Computed values

gaseous V(NMe2)2 (name: bis(dimethylamido)vanadium) was studied in CCSD(T)//ωB97X-D3(BJ) (remark: not checked against measurements), where its IP_ad equals 5.92 eV and its electron affinity at the fixed neutral geometry equals 0.12 eV.